Relaxed structures from a DFT study of a Si vacancy near the interface of Si3N4 on Si(001)

They can include metastable forms and reference structures, such as a clean host or a free molecule. Learned potentials proposed many of the starting structures, and made any amorphous part.

A periodic cell (H18N72Si162, charge -2), relaxed in r2SCAN:
252
Lattice="11.5491 0 0 0 11.5491 0 0.5542 0.4135 28.1478" pbc="T T T"
N 6.871 3.54 0.025
Si 6.575 8.956 0.043
N 11.412 5.038 0.087
N 6.572 10.643 0.129
H 0.117 6.002 0.27
N 4.045 3.941 0.454
N 4.166 0.227 0.576
Si 9.723 0.463 0.793
Si 9.935 4.569 0.983
Si 9.732 8.471 0.966
Si 2.489 3.47 1.138
Si 5.645 3.806 1.206
Si 2.558 11.526 1.24
Si 2.826 7.736 1.323
Si 5.656 11.42 1.414
Si 5.221 7.844 1.544
Si 9.977 2.376 2.212
Si 2.136 5.673 2.334
Si 9.782 6.4 2.375
Si 5.889 5.814 2.5
Si 9.641 10.209 2.479
Si 5.998 1.927 2.57
Si 2.173 9.644 2.579
Si 2.277 1.817 2.698
Si 5.725 9.684 2.932
Si 8.041 2.172 3.713
Si 0.199 6.063 3.692
Si 0.212 2.159 3.778
Si 7.877 6.054 3.759
Si 0.106 9.887 3.769
Si 3.974 5.778 3.883
Si 7.836 9.851 3.953
Si 4.154 1.938 4.051
Si 3.849 9.738 4.225
Si 0.193 4.118 5.1
Si 7.933 4.087 5.106
Si 0.177 7.922 5.14
Si 0.174 0.239 5.183
Si 7.898 0.283 5.213
Si 7.859 7.881 5.235
Si 4.052 3.935 5.298
Si 3.956 7.701 5.32
Si 4.011 0.132 5.491
Si 9.835 4.073 6.498
Si 9.816 7.839 6.543
Si 9.816 0.205 6.58
Si 2.067 4.038 6.56
Si 6.027 4.037 6.555
Si 2.027 7.843 6.616
Si 5.94 7.834 6.599
Si 2.016 0.213 6.682
Si 6.022 0.196 6.677
Si 9.816 2.18 7.904
Si 9.813 9.776 7.886
Si 2.041 2.162 7.984
Si 5.985 2.156 7.977
Si 2.056 5.929 7.969
Si 5.976 5.928 7.965
Si 9.819 5.932 7.952
Si 2.069 9.774 7.96
Si 5.984 9.761 7.958
Si 4.013 2.162 9.29
Si 7.92 2.177 9.312
Si 11.684 2.18 9.343
Si 4.015 5.95 9.292
Si 7.889 5.93 9.33
Si 7.922 9.742 9.287
Si 11.692 9.748 9.3
Si 4.025 9.78 9.281
Si 11.719 5.919 9.362
Si 7.933 0.183 10.542
Si 4.021 0.185 10.575
Si 11.679 0.177 10.562
Si 4.005 4.063 10.698
Si 7.905 7.842 10.696
Si 11.71 7.846 10.712
Si 4.021 7.857 10.675
Si 7.858 4.056 10.771
Si 11.746 4.053 10.799
Si 6.005 0.211 11.841
Si 2.051 0.199 11.871
Si 5.959 7.839 12.029
Si 9.802 11.68 11.957
Si 5.874 4.074 12.123
Si 9.801 4.066 12.122
Si 2.098 7.847 12.063
Si 9.801 7.781 12.106
Si 2.163 4.076 12.171
Si 5.977 9.874 13.208
Si 5.869 2.027 13.321
Si 9.808 2.048 13.299
Si 9.794 9.765 13.344
Si 2.082 9.874 13.264
Si 2.163 2.013 13.352
Si 5.845 6.007 13.532
Si 9.811 5.917 13.623
Si 2.2 6.022 13.581
Si 4.051 10.42 14.431
Si 7.842 1.998 14.552
Si 11.746 2.011 14.613
Si 4.027 1.328 14.679
Si 7.844 9.76 14.655
Si 11.726 9.786 14.679
Si 7.777 5.845 14.907
Si 11.816 5.913 14.981
Si 4.045 6.226 15.084
Si 4.114 8.569 15.857
Si 7.783 11.706 15.964
Si 11.675 11.702 16.023
Si 7.836 3.733 16.094
Si 11.809 3.776 16.133
Si 7.754 7.882 16.12
Si 11.858 7.987 16.22
Si 3.99 1.701 17.024
H 9.616 9.79 17.141
Si 9.689 0.673 17.277
Si 9.815 3.171 17.258
Si 9.741 8.296 17.276
Si 5.874 8.578 17.419
Si 2.381 8.734 17.376
Si 1.99 0.298 17.496
Si 5.968 11.751 17.522
Si 6.212 2.994 17.716
Si 1.837 3.095 17.839
N 6.02 10.128 18.223
N 2.117 10.259 18.289
N 2.783 7.444 18.501
N 6.657 1.407 18.619
N 1.285 1.518 18.591
H 6.31 6.579 18.554
N 5.641 7.342 18.634
N 9.804 3.968 18.89
H 11.598 7.169 18.874
N 6.68 4.258 18.956
N 1.339 4.429 18.98
H 6.743 10.088 18.951
Si 4.186 6.798 19.336
N 4.033 5.063 19.411
Si 9.872 11.159 19.431
Si 1.375 7.328 19.497
N 11.105 9.906 19.464
Si 9.813 8.707 19.59
Si 8.24 4.042 19.709
Si 11.329 4.202 19.776
Si 1.228 10.144 19.799
Si 5.379 4.24 20.145
N 8.695 10.035 20.09
Si 0.601 1.296 20.168
Si 2.487 4.867 20.228
Si 6.531 1.641 20.308
N 10.51 0.777 20.464
N 1.628 8.715 20.538
H 9.89 1.557 20.666
N 5.138 2.634 20.681
N 7.858 2.643 20.741
N 0.415 2.875 20.719
N 1.776 6.321 20.773
H 4.013 10.229 20.886
N 1.524 11.5 20.884
N 9.318 7.765 20.995
N 8.401 5.077 21.109
N 4.182 7.155 21.145
H 6.106 8.61 21.109
N 10.97 5.082 21.281
Si 2.6 7.708 21.495
N 6.039 0.536 21.581
N 5.785 5.045 21.641
H 6.525 5.733 21.552
Si 8.347 9.202 21.585
Si 9.618 6.161 21.681
N 3.092 4.356 21.798
N 6.62 9.186 21.776
N 3.995 10.395 21.894
Si 11.245 3.526 22.087
Si 8.292 3.652 22.062
Si 4.892 1.771 22.154
Si 4.303 5.681 22.172
Si 2.644 11.461 22.235
Si 5.709 10.55 22.319
N 3.176 1.559 22.375
H 11.607 8.728 22.415
N 9.781 2.866 22.478
Si 2.509 3.097 22.829
H 11.029 11.583 22.803
N 11.325 7.986 23.046
N 2.435 8.072 23.093
N 0.829 3.048 23.244
N 8.975 9.554 23.224
N 9.308 6.43 23.43
N 5.445 2.027 23.822
N 7.96 3.837 23.778
Si 9.833 8.101 23.817
N 2.118 10.833 23.828
N 10.906 11.536 23.817
N 8.23 0.959 23.878
N 4.242 5.939 23.891
Si 1.123 7.429 23.909
Si 9.089 2.444 23.959
N 6.062 10.811 24.03
N 1.375 5.787 24.076
H 4.458 7.92 24.235
Si 9.241 11.092 24.173
Si 2.684 9.237 24.304
Si 6.591 0.877 24.443
N 3.098 3.527 24.368
H 0.612 5.272 24.505
Si 8.409 5.356 24.501
Si 2.845 5.201 24.723
N 4.314 8.812 24.7
Si 0.815 11.537 24.774
Si 11.978 2.739 24.854
N 7.056 6.323 24.902
Si 5.51 5.645 25.005
N 10.271 2.506 25.126
Si 4.479 2.799 25.063
N 1.421 8.421 25.316
Si 5.562 9.764 25.303
N 1.299 1.485 25.543
N 10.113 8.403 25.55
N 5.252 4.145 25.787
N 11.956 4.092 25.904
N 8.824 10.841 25.857
N 9.142 4.92 26.035
N 11.908 10.708 26.147
N 6.583 1.007 26.194
N 3.936 1.737 26.318
Si 10.321 3.743 26.272
N 6.992 8.846 26.297
Si 11.682 9.03 26.253
Si 8.836 9.229 26.351
N 2.825 5.341 26.471
Si 6.77 7.083 26.455
N 4.752 10.575 26.537
N 5.195 6.526 26.565
Si 2.316 1.722 26.939
Si 5.043 0.635 27.002
H 4.031 10.043 27.005
Si 8.013 11.942 27.029
Si 4.45 5.067 27.059
Si 1.43 4.585 27.151
H 10.284 3.29 27.661
Si 8.594 5.101 27.695
N 7.785 6.592 27.709
Si 12.011 11.074 27.821
N 9.043 1.337 27.9
N 2.065 3.19 27.935
H 2.999 8.339 28.04
N 11.621 9.243 28.026
N 2.049 11.888 27.997
H 7.766 2.986 28.117
H 8.383 7.324 28.084
N 8.858 9.004 28.063

A periodic cell (H18N72Si162, charge -2), relaxed in r2SCAN:
252
Lattice="11.5491 0 0 0 11.5491 0 0.5542 0.4135 28.1478" pbc="T T T"
N 6.865 3.537 0.02
Si 6.566 8.955 0.035
N 11.4 5.036 0.086
N 6.556 10.642 0.112
H 0.12 5.99 0.292
N 4.043 3.939 0.454
N 4.16 0.227 0.563
Si 9.714 0.459 0.801
Si 9.922 4.561 0.976
Si 9.725 8.473 0.961
Si 2.484 3.466 1.141
Si 5.645 3.8 1.209
Si 2.55 11.523 1.231
Si 2.824 7.723 1.328
Si 5.648 11.415 1.407
Si 5.221 7.832 1.542
Si 9.969 2.367 2.223
Si 2.134 5.661 2.347
Si 9.774 6.388 2.377
Si 5.891 5.804 2.511
Si 9.639 10.197 2.487
Si 5.995 1.916 2.576
Si 2.172 9.637 2.575
Si 2.271 1.807 2.7
Si 5.726 9.675 2.928
Si 8.038 2.15 3.734
Si 0.191 6.041 3.705
Si 0.205 2.137 3.794
Si 7.88 6.036 3.779
Si 0.108 9.867 3.777
Si 3.973 5.76 3.894
Si 7.835 9.829 3.964
Si 4.148 1.918 4.058
Si 3.849 9.72 4.224
Si 0.19 4.094 5.122
Si 7.935 4.064 5.132
Si 0.173 0.209 5.203
Si 7.9 0.252 5.237
Si 0.178 7.902 5.154
Si 4.053 3.913 5.31
Si 3.956 7.685 5.331
Si 7.862 7.861 5.261
Si 4.011 0.107 5.5
Si 9.836 4.038 6.533
Si 9.819 0.157 6.614
Si 2.07 4.008 6.58
Si 6.024 4.008 6.578
Si 2.03 7.818 6.635
Si 5.935 7.808 6.621
Si 9.826 7.816 6.572
Si 2.02 0.181 6.701
Si 6.017 0.164 6.698
Si 9.822 2.131 7.934
Si 2.049 2.129 8.006
Si 5.981 2.122 8
Si 2.067 5.9 7.99
Si 5.97 5.899 7.99
Si 9.832 5.908 7.982
Si 2.075 9.743 7.991
Si 5.977 9.73 7.989
Si 9.819 9.732 7.951
Si 4.014 2.119 9.325
Si 7.92 2.125 9.333
Si 4.014 5.898 9.335
Si 7.89 5.903 9.347
Si 7.902 9.705 9.338
Si 4.025 9.75 9.326
Si 11.695 2.123 9.372
Si 0.194 5.868 9.397
Si 11.72 9.714 9.364
Si 4.029 11.701 10.63
Si 7.902 11.694 10.594
Si 11.724 11.692 10.637
Si 4.015 4.007 10.749
Si 4.018 7.812 10.713
Si 0.231 3.988 10.829
Si 7.869 4.021 10.763
Si 7.87 7.792 10.75
Si 11.737 7.785 10.766
Si 5.988 0.229 11.928
Si 2.096 0.187 11.979
Si 9.801 11.67 11.97
Si 5.916 3.934 12.132
Si 9.811 4.044 12.108
Si 2.128 7.784 12.146
Si 5.915 7.798 12.119
Si 9.796 7.768 12.118
Si 2.182 3.889 12.245
Si 9.804 2.049 13.297
Si 2.096 9.828 13.329
Si 5.941 9.864 13.265
Si 9.787 9.753 13.351
Si 5.709 1.984 13.463
Si 5.875 5.851 13.542
Si 2.334 1.886 13.596
Si 2.144 5.856 13.596
Si 9.797 5.905 13.606
Si 7.803 2.017 14.462
Si 11.755 1.995 14.557
Si 4.035 10.24 14.584
Si 7.84 9.761 14.659
Si 11.708 9.786 14.7
Si 7.791 5.848 14.926
Si 11.768 5.908 14.991
Si 4.02 5.838 15.081
Si 3.898 1.026 15.843
Si 4.083 8.29 15.866
Si 7.812 11.751 15.899
Si 7.843 3.727 16.049
Si 11.607 11.732 16.015
Si 11.735 3.765 16.082
Si 7.736 7.897 16.136
Si 11.834 7.988 16.232
Si 3.971 3.487 16.601
H 9.604 9.803 17.131
Si 5.888 0.311 17.242
Si 2.002 0.348 17.326
Si 9.648 0.691 17.268
Si 9.79 3.164 17.255
Si 9.723 8.311 17.284
Si 2.373 8.734 17.349
Si 5.823 8.613 17.383
Si 6.154 3.245 17.644
Si 1.815 3.318 17.752
N 5.849 10.256 18.021
N 2.156 10.326 18.192
N 6.292 1.579 18.446
N 1.556 1.665 18.49
N 2.783 7.489 18.523
N 5.64 7.513 18.734
H 6.422 6.874 18.843
H 6.488 10.273 18.822
N 9.808 4.026 18.859
N 6.661 4.379 18.939
N 1.335 4.564 18.947
H 11.584 7.237 18.9
N 4.031 5.169 19.445
Si 4.189 6.899 19.386
N 11.152 9.928 19.405
Si 9.926 11.185 19.375
Si 1.368 7.393 19.508
Si 9.845 8.739 19.587
Si 8.233 4.099 19.651
Si 11.331 4.276 19.744
Si 1.276 10.207 19.723
Si 0.748 1.39 20.039
N 8.768 10.092 20.108
Si 6.423 1.717 20.184
Si 5.38 4.347 20.167
Si 2.475 4.955 20.243
N 10.645 0.872 20.266
H 10.019 1.654 20.428
N 1.662 8.8 20.514
N 7.829 2.65 20.605
N 0.483 2.947 20.65
N 5.116 2.746 20.688
N 1.751 6.397 20.799
N 1.596 11.573 20.788
H 4 10.267 20.861
N 9.315 7.786 20.978
H 6.146 8.72 20.992
N 8.398 5.078 21.078
N 4.171 7.225 21.181
N 10.96 5.099 21.265
N 5.997 0.595 21.49
Si 2.591 7.783 21.5
H 6.52 5.826 21.606
Si 8.364 9.242 21.57
N 5.784 5.133 21.666
Si 9.603 6.176 21.666
N 6.632 9.254 21.714
N 3.079 4.421 21.8
N 3.993 10.427 21.871
Si 11.247 3.517 22.031
Si 8.298 3.617 21.977
Si 4.893 1.83 22.132
Si 4.284 5.746 22.192
Si 2.652 11.509 22.199
N 3.178 1.609 22.35
Si 5.709 10.605 22.267
N 9.784 2.81 22.378
H 11.593 8.77 22.44
Si 2.506 3.141 22.81
H 11.024 11.595 22.787
N 11.313 8.002 23.039
N 2.413 8.116 23.094
N 0.823 3.069 23.206
N 8.965 9.561 23.22
N 9.293 6.44 23.409
N 7.988 3.83 23.699
N 5.444 2.053 23.804
Si 9.82 8.107 23.811
N 2.105 10.872 23.792
N 10.895 11.543 23.799
N 8.226 0.965 23.851
Si 9.105 2.439 23.89
N 4.218 5.974 23.908
Si 1.113 7.46 23.912
N 6.058 10.843 23.987
N 1.36 5.818 24.087
H 4.436 7.945 24.22
Si 9.231 11.098 24.163
Si 2.674 9.28 24.295
Si 6.59 0.902 24.43
N 3.083 3.551 24.358
H 0.593 5.306 24.51
Si 8.394 5.346 24.464
Si 2.828 5.224 24.733
N 4.306 8.843 24.678
Si 11.988 2.764 24.825
Si 0.803 11.56 24.759
N 7.043 6.316 24.878
Si 5.493 5.657 25.004
N 10.28 2.529 25.06
Si 4.465 2.812 25.051
N 1.415 8.46 25.311
Si 5.563 9.789 25.267
N 1.294 1.505 25.525
N 10.104 8.413 25.54
N 5.24 4.154 25.778
N 8.813 10.849 25.844
N 11.949 4.101 25.895
N 9.117 4.902 26.001
N 11.89 10.734 26.135
N 6.582 1.022 26.179
Si 10.308 3.739 26.237
Si 11.67 9.054 26.245
N 3.929 1.747 26.303
N 6.989 8.851 26.272
Si 8.826 9.237 26.342
Si 6.771 7.087 26.435
N 2.817 5.349 26.479
N 4.754 10.595 26.505
N 5.195 6.531 26.564
Si 2.309 1.729 26.93
Si 8.005 0.397 27.022
Si 5.041 0.648 26.989
H 4.045 10.05 26.977
Si 4.446 5.072 27.062
Si 1.42 4.587 27.153
H 10.254 3.262 27.617
Si 8.587 5.092 27.672
N 7.793 6.592 27.68
Si 12.001 11.087 27.815
N 9.038 1.329 27.899
N 2.06 3.191 27.929
H 2.996 8.317 28.044
N 11.608 9.258 28.014
N 2.043 11.892 27.983
H 7.763 2.984 28.116
H 8.387 7.319 28.066
N 8.85 9.009 28.053

A periodic cell (H18N72Si162, charge -1, net moment 1 μB), relaxed in r2SCAN:
252
Lattice="11.5491 0 0 0 11.5491 0 0.5542 0.4135 28.1478" pbc="T T T"
N 6.866 3.539 0.028
Si 6.58 8.958 0.045
N 11.409 5.046 0.086
N 6.574 10.645 0.136
H 0.101 6.013 0.27
N 4.041 3.952 0.452
N 4.161 0.229 0.576
Si 9.722 0.464 0.802
Si 9.935 4.559 0.98
Si 9.737 8.472 0.963
Si 2.484 3.476 1.136
Si 5.638 3.802 1.206
Si 2.552 11.527 1.238
Si 2.812 7.726 1.311
Si 5.646 11.413 1.418
Si 5.209 7.834 1.531
Si 9.968 2.369 2.218
Si 2.121 5.664 2.329
Si 9.77 6.39 2.37
Si 5.873 5.806 2.497
Si 9.63 10.198 2.482
Si 5.984 1.917 2.569
Si 2.155 9.632 2.567
Si 2.265 1.814 2.692
Si 5.702 9.666 2.93
Si 8.025 2.151 3.71
Si 0.181 6.039 3.689
Si 7.861 6.034 3.75
Si 0.199 2.136 3.779
Si 0.091 9.861 3.768
Si 3.954 5.756 3.877
Si 7.816 9.824 3.945
Si 4.136 1.914 4.048
Si 3.823 9.708 4.221
Si 0.169 4.092 5.097
Si 7.905 4.063 5.096
Si 0.152 7.892 5.139
Si 0.151 0.21 5.179
Si 7.871 0.255 5.204
Si 7.829 7.852 5.229
Si 4.026 3.909 5.289
Si 3.921 7.668 5.322
Si 3.982 0.103 5.484
Si 5.998 4.001 6.545
Si 9.803 4.037 6.485
Si 9.783 7.799 6.535
Si 9.785 0.167 6.569
Si 2.042 3.999 6.553
Si 1.991 7.795 6.625
Si 5.907 7.792 6.593
Si 1.987 0.174 6.679
Si 5.992 0.156 6.668
Si 9.774 2.142 7.887
Si 9.776 5.888 7.942
Si 5.944 9.718 7.947
Si 9.77 9.733 7.872
Si 2.006 2.124 7.977
Si 5.947 2.116 7.965
Si 2.013 5.871 7.979
Si 5.934 5.882 7.96
Si 2.029 9.733 7.957
Si 3.977 2.111 9.282
Si 7.879 2.129 9.299
Si 11.637 2.134 9.322
Si 3.976 5.89 9.294
Si 7.847 5.873 9.322
Si 3.987 9.727 9.272
Si 7.879 9.692 9.276
Si 11.642 9.693 9.286
Si 11.662 5.84 9.364
Si 7.883 11.683 10.526
Si 11.615 11.681 10.529
Si 3.98 11.681 10.563
Si 3.955 3.998 10.702
Si 3.978 7.802 10.665
Si 7.86 7.784 10.679
Si 11.668 7.777 10.686
Si 7.801 3.999 10.768
Si 11.658 3.97 10.82
Si 1.985 11.684 11.821
Si 5.963 11.705 11.834
Si 9.749 11.623 11.938
Si 2.047 7.779 12.042
Si 5.916 7.778 12.015
Si 5.826 4.01 12.13
Si 9.763 7.694 12.072
Si 9.701 3.948 12.169
Si 2.093 4.014 12.155
Si 2.024 9.819 13.217
Si 5.955 9.812 13.19
Si 2.049 1.939 13.303
Si 5.805 1.959 13.334
Si 9.791 9.688 13.277
Si 9.639 1.913 13.382
Si 5.786 5.948 13.525
Si 9.761 5.843 13.609
Si 2.149 5.955 13.566
Si 3.997 10.355 14.36
Si 3.917 1.255 14.593
Si 11.646 1.929 14.59
Si 7.872 9.624 14.581
Si 7.659 1.742 14.728
Si 11.682 9.711 14.653
Si 7.73 5.771 14.882
Si 11.768 5.859 14.968
Si 3.986 6.157 15.082
Si 4.033 8.518 15.777
Si 11.522 11.626 15.99
Si 7.861 3.655 16.051
Si 11.774 3.704 16.098
Si 7.759 7.802 16.089
Si 11.813 7.932 16.215
Si 7.675 11.315 16.17
Si 3.689 1.647 16.904
H 9.585 9.737 17.144
Si 5.896 8.828 17.157
N 6.305 10.625 17.164
Si 9.592 0.597 17.338
Si 9.812 3.098 17.288
Si 9.713 8.246 17.303
Si 2.336 8.727 17.328
Si 1.796 11.803 17.444
Si 6.333 3.11 17.747
Si 1.756 3.017 17.821
Si 5.393 0.3 18.017
N 2.061 10.257 18.241
N 2.793 7.466 18.456
N 1.194 1.485 18.583
N 6.505 1.518 18.612
N 5.564 7.939 18.682
N 9.871 3.977 18.875
H 11.627 7.158 18.863
N 6.777 4.329 18.972
N 1.448 4.378 18.958
H 6.434 7.753 19.176
H 4.755 11.172 19.177
Si 4.25 6.986 19.312
N 4.162 5.211 19.384
Si 1.407 7.345 19.473
N 11.103 9.906 19.483
Si 9.865 11.15 19.491
Si 9.804 8.709 19.614
Si 8.326 4.081 19.718
Si 11.403 4.212 19.773
Si 1.227 10.154 19.795
N 8.695 10.031 20.119
Si 0.581 1.288 20.198
Si 5.474 4.36 20.162
Si 2.604 4.921 20.176
Si 6.548 1.724 20.337
N 10.503 0.77 20.521
N 1.656 8.729 20.51
H 9.883 1.546 20.741
N 7.93 2.657 20.713
N 5.202 2.757 20.729
N 0.441 2.878 20.714
N 1.833 6.335 20.734
H 4.033 10.256 20.901
N 1.542 11.511 20.874
N 9.312 7.768 21.01
N 8.466 5.086 21.12
N 4.226 7.241 21.136
H 6.076 8.679 21.144
N 11.026 5.102 21.263
Si 2.624 7.739 21.48
N 6.051 0.602 21.581
H 6.584 5.865 21.601
Si 8.347 9.215 21.614
N 5.858 5.162 21.658
Si 9.668 6.179 21.7
N 3.164 4.404 21.763
N 6.622 9.229 21.806
N 4.017 10.44 21.906
Si 11.279 3.546 22.082
Si 8.339 3.662 22.063
Si 4.917 1.839 22.169
Si 4.346 5.75 22.173
Si 2.667 11.502 22.236
N 3.199 1.608 22.342
Si 5.725 10.607 22.332
H 11.608 8.78 22.45
N 9.821 2.878 22.48
Si 2.544 3.151 22.803
H 11.031 11.588 22.804
N 11.33 7.995 23.028
N 2.442 8.103 23.074
N 0.867 3.086 23.231
N 8.985 9.561 23.241
N 9.343 6.43 23.444
N 5.46 2.059 23.836
N 7.986 3.842 23.768
Si 9.848 8.11 23.83
N 2.131 10.868 23.82
N 10.915 11.544 23.818
N 8.247 0.978 23.884
N 4.262 5.98 23.89
Si 1.137 7.455 23.898
Si 9.119 2.453 23.962
N 6.075 10.851 24.038
N 1.396 5.814 24.061
H 4.47 7.944 24.229
Si 9.251 11.106 24.187
N 3.124 3.565 24.349
Si 2.699 9.268 24.29
Si 6.608 0.91 24.462
H 0.637 5.3 24.501
Si 8.427 5.358 24.509
Si 2.863 5.235 24.721
N 4.327 8.842 24.685
Si 12.011 2.771 24.843
Si 0.824 11.561 24.775
N 7.077 6.334 24.901
Si 5.526 5.669 25.009
N 10.306 2.52 25.119
Si 4.488 2.826 25.071
N 1.43 8.453 25.297
Si 5.574 9.787 25.301
N 1.318 1.51 25.533
N 10.127 8.419 25.554
N 5.261 4.171 25.79
N 11.973 4.125 25.888
N 8.831 10.856 25.866
N 9.148 4.909 26.041
N 11.917 10.729 26.147
N 6.592 1.03 26.209
N 3.943 1.762 26.321
Si 10.346 3.751 26.274
N 7.003 8.859 26.292
Si 11.695 9.051 26.251
Si 8.845 9.242 26.355
N 2.834 5.365 26.469
Si 6.788 7.097 26.456
N 4.758 10.596 26.531
N 5.209 6.549 26.565
Si 2.322 1.739 26.94
Si 8.016 0.403 27.043
Si 5.046 0.654 27.005
H 4.045 10.058 27.005
Si 1.438 4.608 27.148
Si 4.458 5.092 27.062
H 10.335 3.284 27.659
Si 8.593 5.095 27.699
N 7.799 6.595 27.708
Si 12.014 11.087 27.824
N 9.046 1.349 27.907
N 2.064 3.207 27.927
H 2.986 8.32 28.028
N 11.627 9.254 28.022
N 2.049 11.903 27.992
H 7.764 2.986 28.12
H 8.399 7.321 28.089
N 8.863 9.009 28.063
